Relaxed structures from a DFT study of SiH2I adsorbed on Ni/Si-terminated NiSi(111) precovered with 1.9 acac per nm²

They can include metastable forms and reference structures, such as a clean host or a free molecule. Learned potentials proposed many of the starting structures, and made any amorphous part.

A slab (C15H23INi56O6Si65), relaxed in rev-vdW-DF2 with the first 68 atoms held:
166
Lattice="12.7812 0 0 -2.3901 12.0786 0 0 0 25" pbc="T T F"
Si 12.391 1.375 6
Si 5.402 4.395 6
Si 11.195 7.415 6
Si 4.207 10.434 6
Ni 7.761 0.351 6.214
Ni 0.773 3.371 6.214
Ni 6.566 6.391 6.214
Ni -0.422 9.41 6.214
Si 2.795 2.331 6.349
Si 8.588 5.351 6.349
Si 1.6 8.37 6.349
Si 7.393 11.39 6.349
Si 8.068 2.721 6.425
Si 1.08 5.741 6.425
Si 6.873 8.76 6.425
Si -0.115 11.78 6.425
Ni 10.09 1.681 6.56
Ni 3.102 4.701 6.56
Ni 8.895 7.721 6.56
Ni 1.907 10.74 6.56
Si 5.46 0.657 6.774
Si 11.253 3.677 6.774
Si 4.265 6.697 6.774
Si 10.058 9.716 6.774
Ni 4.741 2.824 7.511
Ni 10.534 5.844 7.511
Ni 3.546 8.863 7.511
Ni 9.339 11.883 7.511
Ni 1.213 1.257 7.78
Ni 7.007 4.277 7.78
Ni 0.018 7.296 7.78
Ni 5.811 10.316 7.78
Si 7.483 0.404 8.517
Si 0.494 3.424 8.517
Si 6.288 6.443 8.517
Si -0.701 9.463 8.517
Ni 8.646 2.4 8.731
Ni 1.658 5.42 8.731
Ni 7.451 8.439 8.731
Ni 0.463 11.459 8.731
Si 10.668 1.36 8.866
Si 3.16 1.75 8.942
Si 3.68 4.379 8.866
Si 8.953 4.77 8.942
Si 9.473 7.399 8.866
Si 1.965 7.789 8.942
Si 2.485 10.419 8.866
Si 7.758 10.809 8.942
Ni 5.182 0.71 9.077
Ni 10.975 3.73 9.077
Ni 3.987 6.749 9.077
Ni 9.78 9.769 9.077
Si 6.345 2.706 9.291
Si -0.643 5.725 9.291
Si 5.15 8.745 9.291
Si -1.838 11.765 9.291
Ni -0.167 1.853 10.028
Ni 5.627 4.873 10.028
Ni -1.362 7.892 10.028
Ni 4.432 10.912 10.028
Ni 9.087 0.286 10.296
Ni 2.099 3.305 10.296
Ni 7.892 6.325 10.296
Ni 0.903 9.345 10.296
Si 8.368 2.453 11.033
Si 1.38 5.472 11.033
Si 7.173 8.492 11.033
Si 0.185 11.512 11.033
Ni 8.33 10.509 11.249
Ni 3.736 1.444 11.25
Ni 9.522 4.477 11.273
Ni 2.55 7.497 11.257
Si 5.76 0.381 11.405
Si 11.052 0.765 11.449
Si 11.555 3.397 11.39
Si 4.057 3.794 11.41
Si 4.581 6.436 11.393
Si 9.838 6.842 11.382
Si 10.349 9.453 11.387
Si 2.854 9.837 11.434
Ni -0.923 5.737 11.537
Ni 6.074 2.712 11.555
Ni 4.875 8.772 11.567
Ni -2.099 11.789 11.554
Si 1.448 1.725 11.831
Si 7.218 4.753 11.826
Si 0.268 7.734 11.815
Si 6.053 10.786 11.829
Ni 0.731 3.889 12.57
Ni -0.524 9.938 12.587
Ni 7.654 0.922 12.681
Ni 6.443 6.984 12.695
Ni 9.953 2.338 12.803
Ni 2.97 5.369 12.765
Ni 8.766 8.396 12.804
Ni 1.735 11.378 12.798
Ni 10.334 6.407 13.535
Si 3.446 1.386 13.614
Ni 4.626 3.429 13.609
Si 9.176 4.374 13.634
Si 2.252 7.405 13.649
Si 8.073 10.444 13.635
Ni 11.671 0.403 13.658
Ni 3.348 9.471 13.657
Si 11.865 2.805 13.927
Si -0.534 5.308 13.896
Si 10.711 8.711 13.923
Si 4.836 5.765 13.959
Ni -0.066 7.572 14.018
Si -1.37 11.556 14.028
Si 3.641 11.789 13.957
Ni 1.117 1.745 14.108
Si 6.698 2.515 14.091
Ni 6.901 4.76 14.084
Si 5.438 8.556 14.117
Ni 5.726 10.793 14.07
Si 9.46 0.642 14.2
Si 2.447 3.727 14.186
Si 8.209 6.729 14.209
Si 1.113 9.66 14.211
O 6.744 1.836 15.645
C 6.263 0.481 15.741
O 5.501 7.87 15.673
O 0.479 10.166 15.693
C -0.893 10.591 15.748
H 0.966 1.661 15.771
C 5.038 6.507 15.759
C 10.899 9.36 15.767
O 9.333 0.797 15.893
O 8.109 6.86 15.909
O -0.397 7.541 16.069
Si 1.684 3.015 16.221
C 6.114 5.517 16.167
H 9.946 9.705 16.192
C 4.934 11.558 16.151
H 4.291 1.106 16.323
C 7.476 5.694 16.306
H 3.035 7.093 16.337
C 6.295 11.73 16.303
H 5.72 4.594 16.603
H 9.321 4.619 16.569
C -1.31 8.242 16.552
H 4.528 10.645 16.595
H 8.111 10.638 16.593
C 5.088 0.448 16.7
C 3.852 6.453 16.706
H 3.466 5.426 16.805
H 2.287 11.512 16.803
H 2.074 0.156 17.026
C -1.045 11.415 17.017
C 8.352 4.754 17.076
C 7.149 10.797 17.103
H -2.059 11.838 17.095
H 2.689 2.509 17.205
H 7.877 3.772 17.21
H 6.658 9.828 17.264
I -0.116 4.08 17.569
H 5.402 0.819 17.691
H 4.15 6.814 17.705
H 9.884 7.593 17.777
C 10.93 7.925 17.91
H -0.851 10.792 17.907
H 8.563 5.194 18.066
H 7.37 11.269 18.076
H -1.267 7.131 18.39
H 10.9 8.823 18.545

A slab (C15H23INi56O6Si65), relaxed in rev-vdW-DF2 with the first 68 atoms held:
166
Lattice="12.7812 0 0 -2.3901 12.0786 0 0 0 25" pbc="T T F"
Si 12.391 1.375 6
Si 5.402 4.395 6
Si 11.195 7.415 6
Si 4.207 10.434 6
Ni 7.761 0.351 6.214
Ni 0.773 3.371 6.214
Ni 6.566 6.391 6.214
Ni -0.422 9.41 6.214
Si 2.795 2.331 6.349
Si 8.588 5.351 6.349
Si 1.6 8.37 6.349
Si 7.393 11.39 6.349
Si 8.068 2.721 6.425
Si 1.08 5.741 6.425
Si 6.873 8.76 6.425
Si -0.115 11.78 6.425
Ni 10.09 1.681 6.56
Ni 3.102 4.701 6.56
Ni 8.895 7.721 6.56
Ni 1.907 10.74 6.56
Si 5.46 0.657 6.774
Si 11.253 3.677 6.774
Si 4.265 6.697 6.774
Si 10.058 9.716 6.774
Ni 4.741 2.824 7.511
Ni 10.534 5.844 7.511
Ni 3.546 8.863 7.511
Ni 9.339 11.883 7.511
Ni 1.213 1.257 7.78
Ni 7.007 4.277 7.78
Ni 0.018 7.296 7.78
Ni 5.811 10.316 7.78
Si 7.483 0.404 8.517
Si 0.494 3.424 8.517
Si 6.288 6.443 8.517
Si -0.701 9.463 8.517
Ni 8.646 2.4 8.731
Ni 1.658 5.42 8.731
Ni 7.451 8.439 8.731
Ni 0.463 11.459 8.731
Si 10.668 1.36 8.866
Si 3.16 1.75 8.942
Si 3.68 4.379 8.866
Si 8.953 4.77 8.942
Si 9.473 7.399 8.866
Si 1.965 7.789 8.942
Si 2.485 10.419 8.866
Si 7.758 10.809 8.942
Ni 5.182 0.71 9.077
Ni 10.975 3.73 9.077
Ni 3.987 6.749 9.077
Ni 9.78 9.769 9.077
Si 6.345 2.706 9.291
Si -0.643 5.725 9.291
Si 5.15 8.745 9.291
Si -1.838 11.765 9.291
Ni -0.167 1.853 10.028
Ni 5.627 4.873 10.028
Ni -1.362 7.892 10.028
Ni 4.432 10.912 10.028
Ni 9.087 0.286 10.296
Ni 2.099 3.305 10.296
Ni 7.892 6.325 10.296
Ni 0.903 9.345 10.296
Si 8.368 2.453 11.033
Si 1.38 5.472 11.033
Si 7.173 8.492 11.033
Si 0.185 11.512 11.033
Ni 8.324 10.505 11.245
Ni 3.747 1.448 11.26
Ni 9.516 4.475 11.274
Ni 2.549 7.491 11.261
Si 5.758 0.376 11.408
Si 11.539 3.385 11.401
Si 4.048 3.791 11.438
Si 4.556 6.411 11.414
Si 9.839 6.838 11.384
Si 10.341 9.456 11.386
Si 2.854 9.832 11.431
Si 11.05 0.765 11.466
Ni -0.923 5.732 11.538
Ni 6.067 2.715 11.565
Ni 4.873 8.758 11.566
Ni -2.095 11.798 11.57
Si 1.466 1.715 11.736
Si 7.214 4.75 11.829
Si 0.272 7.727 11.817
Si 6.045 10.788 11.823
Ni 0.713 3.877 12.524
Ni -0.525 9.917 12.571
Ni 7.641 0.929 12.68
Ni 6.44 6.965 12.674
Ni 9.954 2.35 12.811
Ni 2.942 5.315 12.812
Ni 8.76 8.39 12.807
Ni 1.728 11.368 12.793
Ni 10.34 6.394 13.534
Si 9.161 4.367 13.636
Ni 3.349 9.453 13.647
Si 8.057 10.443 13.629
Ni 11.658 0.389 13.672
Si 3.389 1.359 13.65
Ni 4.556 3.419 13.651
Si 2.246 7.382 13.656
Ni 1.072 1.676 13.89
Si -0.51 5.286 13.894
Si 10.706 8.705 13.928
Si 11.888 2.779 13.98
Si 4.809 5.765 13.986
Ni -0.075 7.561 14.018
Si -1.363 11.54 14.008
Si 3.63 11.775 13.95
Si 6.636 2.511 14.099
Ni 6.879 4.758 14.085
Si 5.481 8.582 14.058
Ni 5.723 10.811 14.061
Si 9.452 0.661 14.201
Si 8.212 6.71 14.203
Si 1.11 9.646 14.208
Si 2.314 3.606 14.273
O 6.723 1.816 15.643
O 5.612 7.913 15.608
C 6.253 0.455 15.734
O 0.476 10.172 15.684
C -0.895 10.605 15.721
C 5.085 6.582 15.758
C 10.902 9.373 15.771
O 9.321 0.802 15.895
O 8.151 6.833 15.905
O -0.411 7.538 16.066
C 4.936 11.536 16.125
C 6.12 5.554 16.173
H 9.951 9.72 16.2
H 4.279 1.057 16.342
C 7.486 5.691 16.315
H 3.125 7.277 16.348
C 6.295 11.722 16.288
Si 1.404 3.974 16.45
H 9.297 4.563 16.586
H 5.689 4.654 16.624
C -1.305 8.258 16.558
H 4.538 10.617 16.566
H 8.127 10.661 16.59
C 5.086 0.398 16.697
H 0.146 3.206 16.695
C 3.941 6.654 16.748
H 1.99 0.316 16.831
H 1.163 5.405 16.808
H 2.296 11.457 16.789
C -1.059 11.52 16.925
H 3.553 5.657 16.986
H -2.096 11.883 16.995
C 8.333 4.734 17.093
C 7.153 10.793 17.088
H 7.827 3.771 17.241
H 6.678 9.814 17.227
H 5.402 0.759 17.691
H 4.299 7.11 17.687
H 9.897 7.682 17.834
C 10.96 7.963 17.93
H -0.795 10.996 17.86
H 8.559 5.18 18.078
H 7.351 11.256 18.07
I 2.912 3.13 18.278
H -1.259 7.142 18.392
H 10.998 8.862 18.564

A slab (C15H23INi56O6Si65), relaxed in rev-vdW-DF2 with the first 68 atoms held:
166
Lattice="12.7812 0 0 -2.3901 12.0786 0 0 0 25" pbc="T T F"
Si 12.391 1.375 6
Si 5.402 4.395 6
Si 11.195 7.415 6
Si 4.207 10.434 6
Ni 7.761 0.351 6.214
Ni 0.773 3.371 6.214
Ni 6.566 6.391 6.214
Ni -0.422 9.41 6.214
Si 2.795 2.331 6.349
Si 8.588 5.351 6.349
Si 1.6 8.37 6.349
Si 7.393 11.39 6.349
Si 8.068 2.721 6.425
Si 1.08 5.741 6.425
Si 6.873 8.76 6.425
Si -0.115 11.78 6.425
Ni 10.09 1.681 6.56
Ni 3.102 4.701 6.56
Ni 8.895 7.721 6.56
Ni 1.907 10.74 6.56
Si 5.46 0.657 6.774
Si 11.253 3.677 6.774
Si 4.265 6.697 6.774
Si 10.058 9.716 6.774
Ni 4.741 2.824 7.511
Ni 10.534 5.844 7.511
Ni 3.546 8.863 7.511
Ni 9.339 11.883 7.511
Ni 1.213 1.257 7.78
Ni 7.007 4.277 7.78
Ni 0.018 7.296 7.78
Ni 5.811 10.316 7.78
Si 7.483 0.404 8.517
Si 0.494 3.424 8.517
Si 6.288 6.443 8.517
Si -0.701 9.463 8.517
Ni 8.646 2.4 8.731
Ni 1.658 5.42 8.731
Ni 7.451 8.439 8.731
Ni 0.463 11.459 8.731
Si 10.668 1.36 8.866
Si 3.16 1.75 8.942
Si 3.68 4.379 8.866
Si 8.953 4.77 8.942
Si 9.473 7.399 8.866
Si 1.965 7.789 8.942
Si 2.485 10.419 8.866
Si 7.758 10.809 8.942
Ni 5.182 0.71 9.077
Ni 10.975 3.73 9.077
Ni 3.987 6.749 9.077
Ni 9.78 9.769 9.077
Si 6.345 2.706 9.291
Si -0.643 5.725 9.291
Si 5.15 8.745 9.291
Si -1.838 11.765 9.291
Ni -0.167 1.853 10.028
Ni 5.627 4.873 10.028
Ni -1.362 7.892 10.028
Ni 4.432 10.912 10.028
Ni 9.087 0.286 10.296
Ni 2.099 3.305 10.296
Ni 7.892 6.325 10.296
Ni 0.903 9.345 10.296
Si 8.368 2.453 11.033
Si 1.38 5.472 11.033
Si 7.173 8.492 11.033
Si 0.185 11.512 11.033
Ni 8.331 10.507 11.248
Ni 3.735 1.445 11.256
Ni 9.522 4.477 11.274
Ni 2.55 7.497 11.256
Si 5.759 0.381 11.404
Si 11.053 0.763 11.448
Si 11.557 3.398 11.392
Si 4.057 3.793 11.412
Si 4.577 6.432 11.394
Si 9.837 6.843 11.381
Si 10.35 9.452 11.389
Si 2.854 9.837 11.431
Ni -0.924 5.739 11.535
Ni 6.074 2.713 11.558
Ni 4.875 8.769 11.566
Ni -2.097 11.789 11.555
Si 1.446 1.727 11.833
Si 7.217 4.753 11.826
Si 0.268 7.735 11.813
Si 6.053 10.786 11.825
Ni 0.736 3.886 12.576
Ni -0.525 9.941 12.588
Ni 7.655 0.923 12.677
Ni 6.445 6.979 12.687
Ni 9.951 2.337 12.801
Ni 2.967 5.361 12.765
Ni 8.765 8.394 12.806
Ni 1.734 11.377 12.797
Ni 10.332 6.405 13.532
Si 3.438 1.384 13.623
Ni 4.627 3.427 13.614
Si 9.17 4.372 13.632
Si 2.25 7.399 13.645
Si 8.073 10.442 13.633
Ni 11.67 0.397 13.656
Ni 3.349 9.466 13.65
Si 11.863 2.797 13.917
Si -0.532 5.312 13.887
Si 10.71 8.709 13.924
Si 3.643 11.785 13.949
Si 4.833 5.767 13.96
Ni -0.067 7.572 14.014
Si -1.368 11.562 14.033
Ni 1.111 1.755 14.112
Si 6.695 2.513 14.093
Ni 6.897 4.759 14.084
Si 5.452 8.565 14.096
Ni 5.729 10.798 14.065
Si 9.461 0.643 14.198
Si 2.466 3.718 14.214
Si 8.208 6.723 14.211
Si 1.115 9.656 14.208
O 6.748 1.826 15.643
C 6.267 0.47 15.733
O 5.528 7.887 15.652
O 0.482 10.156 15.691
C -0.889 10.583 15.746
H 0.986 1.756 15.839
C 5.04 6.534 15.752
C 10.905 9.352 15.77
O 9.337 0.793 15.892
O 8.111 6.85 15.91
O -0.402 7.521 16.069
C 4.94 11.546 16.137
Si 1.402 3.243 16.197
C 6.098 5.532 16.172
H 9.953 9.699 16.198
H 4.293 1.089 16.317
C 7.462 5.692 16.309
H 3.057 7.18 16.314
C 6.3 11.722 16.295
H 0.129 3.927 16.577
H 5.689 4.617 16.611
H 9.294 4.597 16.581
C -1.311 8.227 16.551
H 4.535 10.632 16.58
H 8.12 10.637 16.59
C 5.092 0.429 16.687
C 3.851 6.518 16.694
H 3.443 5.504 16.805
H 2.292 11.491 16.784
H 2.065 0.174 16.997
C -1.038 11.42 17.006
C 8.325 4.745 17.086
C 7.153 10.788 17.095
H -2.057 11.829 17.087
H 7.837 3.77 17.223
H 6.666 9.816 17.247
H 5.4 0.797 17.681
H 4.156 6.88 17.691
H 9.859 7.619 17.77
C 10.919 7.902 17.903
H -0.825 10.813 17.902
H 8.537 5.187 18.075
H 7.366 11.255 18.073
I 2.65 2.948 18.344
H -1.31 7.073 18.362
H 10.934 8.786 18.558
